According to HSE06, F incorporated on the O sublattice next to Ge incorporated on the Al sublattice in sapphire (aluminum(III) oxide) (charge +1, spin 1/2, about C1 symmetry, nucleus: O with 3 Al at 1.85 to 1.98 Å and 1 Ge at 2.13 Å, 2.13 Å from the atom with the most spin) (remark: this charge is never the stable one) has a principal component of A(¹⁷O) with the smallest absolute value of -56.5 MHz, a ¹⁷O HFC principal value Aii (second largest in magnitude) of -56.6 MHz, a largest-magnitude principal value of the ¹⁷O hyperfine tensor of -100 MHz and an A_iso^core(¹⁷O) of 11.1 MHz.

At the HSE06 level, Mg on Zr's site next to Ti on Zr's site in monoclinic ZrO2 in P21/c (charge -1, spin 1/2, about C1 symmetry, nucleus: O with 1 Mg at 2.17 Å and 2 Zr at 2.21 to 2.26 Å, with the most spin) (remark: this charge is never the stable one) shows a principal component of A(¹⁷O) with the smallest absolute value of 82.3 MHz, a ¹⁷O HFC principal value Aii (second largest in magnitude) of 83.0 MHz, a largest-magnitude principal value of the ¹⁷O hyperfine tensor of -298 MHz and an A_iso^core(¹⁷O) of 108 MHz.

According to HSE06, Mg incorporated on the Hf sublattice next to Ti incorporated on the Hf sublattice in monoclinic hafnium(IV) oxide (charge -1, spin 1/2, about C1 symmetry, nucleus: O with 1 Mg at 2.16 Å and 2 Hf at 2.17 to 2.23 Å, with the most spin) (remark: this charge is never the stable one) has a principal component of A(¹⁷O) with the smallest absolute value of 80.6 MHz, a ¹⁷O HFC principal value Aii (second largest in magnitude) of 81.3 MHz, a largest-magnitude principal value of the ¹⁷O hyperfine tensor of -296 MHz and an A_iso^core(¹⁷O) of 107 MHz.

At the HSE06 level, Ti incorporated on the Ga sublattice next to Zn incorporated on the Ga sublattice in β-gallium sesquioxide (charge +1, spin 1/2, on the Ga site with 4 O at a mean 1.84 Å and the Ga site with 6 O at a mean 2.00 Å, about C1 symmetry, nucleus: O with 2 Ga at 1.91 to 2.04 Å and 1 Zn at 1.99 Å, with the most spin) shows a principal component of A(¹⁷O) with the smallest absolute value of 44.7 MHz, a ¹⁷O HFC principal value Aii (second largest in magnitude) of 45.4 MHz, a largest-magnitude principal value of the ¹⁷O hyperfine tensor of -294 MHz and an A_iso^core(¹⁷O) of 97.4 MHz.

According to HSE06, Ga incorporated on the Hf sublattice next to N incorporated on the O sublattice in ordered Hf0.5Zr0.5O2 in Pc, no. 7 (polar orthorhombic phase, Hf and Zr in alternate (001) planes, charge -1, spin 1/2, on the O site with 2 Hf and 1 Zr at a mean 2.11 Å, about C1 symmetry, nucleus: O with 1 Hf at 2.00 Å, 1 Ga at 2.10 Å and 1 Zr at 2.11 Å, 2.7 Å from the atom with the most spin) (remark: this charge is never the stable one) has a principal component of A(¹⁷O) with the smallest absolute value of -1.93 MHz, a ¹⁷O HFC principal value Aii (second largest in magnitude) of -2.19 MHz, a largest-magnitude principal value of the ¹⁷O hyperfine tensor of -12.8 MHz and an A_iso^core(¹⁷O) of 2.59 MHz.